Calculated properties

crystal, space group, case, functional, remark, result
RhAl, Pm-3m, "Mg migration by the vacancy mechanism, on Al's site, paired with a vacancy of Al", DFT (r2SCAN), -, QTAIM charge of Mg in the ground-state configuration 1.62 e; local magnetic moment on Mg in the most stable configuration 0 μB; ground-state relaxation volume -4.3 Å^3; d_min(Mg-Rh) in the lowest-energy configuration 2.61 angstrom; d_min(Mg-Al) in the lowest-energy configuration 2.95 angstrom
TaN, P-62m, interstitial Mg, DFT (r2SCAN), -, QTAIM atomic charge q(Mg) 1.58 e; local magnetic moment on Mg 0 μB; relaxation volume 12.0 Å^3; closest Mg-N contact 2.05 angstrom; closest Mg-Ta contact 2.29 angstrom
zinc-blende indium phosphide, F4̄3m, "nearest-neighbor Mg_{In}–S_{P} pair, charge 0, atom: Mg with 3 P at 2.50 Å and 1 S at 2.53 Å, part of the defect", DFT (r2SCAN), -, ground-state Bader charge of Mg 1.56 e
Ti₃SiC₂ (titanium silicon carbide), P6₃/mmc, "vacancy-assisted magnesium migration, on Si's site, paired with a vacancy of Si", DFT (r2SCAN), -, Bader atomic charge of magnesium in the transition-state configuration 1.32 e; m_Mg at the TS 0.16 μB; saddle-point relaxation volume 8.6 Å^3; minimum Mg-Si distance at the transition state 2.52 angstrom; minimum Mg-Ti distance at the transition state 2.57 angstrom; minimum Mg-C distance at the transition state 3.21 angstrom
an extra Mg atom in borosilicate glass with four B to 15 Si, -, "charge 0, mean over cells' lowest sites", DFT (r2SCAN), the glass is a bond-switching model, electrons lost by Mg according to Bader charge analysis 1.77 e; total magnetization 0.0 μB
MgO, Fm-3m, "Li on Mg's site, charge -1, atom: Mg with 6 O at 2.04 to 2.11 Å, 4.2 Å from the defect", DFT (r2SCAN), -, ground-state Bader charge of Mg 1.66 e; shift in the QTAIM atomic charge of Mg from its value in the defect-free crystal -0.01 e
rhombohedral lanthanum aluminate, -, "nearest-neighbor F_{O}–Mg_{Al} pair, charge 0, atom: Mg with 5 O at 1.95 to 1.99 Å and 1 F at 2.02 Å, part of the defect", DFT (r2SCAN), -, ground-state Bader charge of Mg 1.66 e
TiN(001)/m-ZrO₂(010)/TiN(001) stack with 5.5 extra O atoms per nm², -, added Mg atom (bonded to 5 O at 1.99 to 2.19 Å; 3.2 Å into the monoclinic ZrO2(010) from the electrode's outer plane) at Mg on Zr's site (3.2 Å into the monoclinic ZrO2(010) from the electrode's outer plane) in a stack, DFT (r2SCAN), one small model of the interface; includes a wider rearrangement of the stack, Bader charge on Mg in the ground state 1.77 e; increase in electron population on the core-hole atom from states within about 1 eV of the Fermi energy 0.00
"bare NiSi(010), in the setting Pnma, whose b is the shortest axis", -, "Mg atom (bonded to 5 C, and to 2 Ni and Si of the surface) of adsorbed MgCp2 (with a ligand detached from its metal), coverage 0.89 per nm²", r2SCAN on r2SCAN+rVV10 geometries, "the thin slab distorts; the surface is metastable, as it has a lower form; partly dissociated, with a bond stretched by over 18%; at best metastable, as a reacted form is lower", "Bader charge on Mg in the ground state 1.59 e; Mg Bader charge (core-hole state, incl. hole charge) 1.36 e; number of electrons gained by the adsorbate on core-hole formation from Bader analysis, which overestimates the charge transfer 1.11"
beta-Si3N4, P63/m, "Mg on Si's site next to Si on N's site, charge -1, on the N site with 3 Si at 1.73 Å, atom: Mg with 4 N at 1.92 to 2.50 Å and 1 Si at 2.50 Å, part of the defect", DFT (r2SCAN), -, ground-state Bader charge of Mg 1.61 e
adsorbate-free Co(0001), -, "Mg atom (bonded to 3 C, and to 3 Co of the surface) of intact adsorbed MgCp2, coverage 1.19 per nm²", r2SCAN on r2SCAN+rVV10 geometries, "partly dissociated, with a bond stretched by over 18%; at best metastable, as a reacted form is lower", "Bader charge on Mg in the ground state 1.56 e; Mg Bader charge (core-hole state, incl. hole charge) 1.34 e; number of electrons gained by the adsorbate on core-hole formation from Bader analysis, which overestimates the charge transfer 1.21"
WN (tungsten mononitride), Pm3̄m, Mgᵢ, DFT (r2SCAN), -, QTAIM atomic charge q(Mg) 1.71 e; local magnetic moment on Mg 0 μB; relaxation volume 7.0 Å^3; closest Mg-N contact 2.05 angstrom